Simulation summary

Calculations on the 119Sn Mössbauer resonance in Cs$_{2}$RbSn$_{2}$Br$_{7}$ [I4/mmm] with r2SCAN+rVV10 yield a Sn isomer shift δ (vs. CaSnO$_{3}$ or SnO$_{2}$) of 4.06 mm/s, a quadrupolar splitting for Sn of 0.03 mm/s, an electric field gradient V$_{zz}$ at Sn of -0.41 ×10²¹ V/m² and a Sn-site field-gradient asymmetry parameter of 0.00.
Calculations on the 119Sn Mössbauer resonance in YPd$_{6}$Sn [P4/mmm] with DFT (r2SCAN) yield a Sn isomer shift δ (vs. CaSnO$_{3}$ or SnO$_{2}$) of 1.74 mm/s, a quadrupolar splitting for Sn of 0.18 mm/s, an electric field gradient V$_{zz}$ at Sn of -2.16 ×10²¹ V/m² and a Sn-site field-gradient asymmetry parameter of 0.00.
Calculations on the 119Sn Mössbauer spectrum of SnNbF7 [P21/m] with r2SCAN+rVV10 yield a Sn isomer shift δ (vs. CaSnO$_{3}$ or SnO$_{2}$) of 4.38 mm/s, a quadrupolar splitting for Sn of 0.81 mm/s, an electric field gradient V$_{zz}$ at Sn of -9.40 ×10²¹ V/m² and a Sn-site field-gradient asymmetry parameter of 0.45.
With DFT (r2SCAN), we obtain for the 119Sn Mössbauer resonance in Ag$_{7}$Zn$_{2}$Sn$_{2}$ [Cm] a Sn isomer shift δ (vs. CaSnO$_{3}$ or SnO$_{2}$) of 2.08 mm/s, a quadrupolar splitting for Sn of -0.66 mm/s, an electric field gradient V$_{zz}$ at Sn of 7.80 ×10²¹ V/m² and a Sn-site field-gradient asymmetry parameter of 0.39.
With DFT (r2SCAN), we obtain for the 119Sn Mössbauer resonance in LaPd$_{2}$SnP [P4/nmm] a Sn isomer shift δ (vs. CaSnO$_{3}$ or SnO$_{2}$) of 1.83 mm/s, a quadrupolar splitting for Sn of 1.19 mm/s, an electric field gradient V$_{zz}$ at Sn of -14.3 ×10²¹ V/m² and a Sn-site field-gradient asymmetry parameter of 0.00.
Calculations on the 119Sn Mössbauer resonance in Ti$_{3}$Ga$_{2}$Sn [Cmmm] with DFT (r2SCAN) yield a Sn isomer shift δ (vs. CaSnO$_{3}$ or SnO$_{2}$) of 1.64 mm/s, a quadrupolar splitting for Sn of 1.39 mm/s, an electric field gradient V$_{zz}$ at Sn of -16.8 ×10²¹ V/m² and a Sn-site field-gradient asymmetry parameter of 0.13.
With DFT (r2SCAN), we obtain for the 119Sn Mössbauer resonance in Y$_{3}$RhPt$_{2}$In$_{2}$Sn [Amm2] a Sn isomer shift δ (vs. CaSnO$_{3}$ or SnO$_{2}$) of 1.69 mm/s, a quadrupolar splitting for Sn of 0.23 mm/s, an electric field gradient V$_{zz}$ at Sn of -2.72 ×10²¹ V/m² and a Sn-site field-gradient asymmetry parameter of 0.19.
With DFT (r2SCAN), we obtain for the 119Sn Mössbauer resonance in La$_{9}$YSn$_{2}$ [P4/mmm] a Sn isomer shift δ (vs. CaSnO$_{3}$ or SnO$_{2}$) of 1.79 mm/s, a quadrupolar splitting for Sn of -0.17 mm/s, an electric field gradient V$_{zz}$ at Sn of 2.03 ×10²¹ V/m² and a Sn-site field-gradient asymmetry parameter of 0.00.